First-principles data

Crystal, Space group, Functional, Calculated Eg [eV]
orthorhombic Cs2ScAgC6, Amm2, DFT-PBEsol, 1.74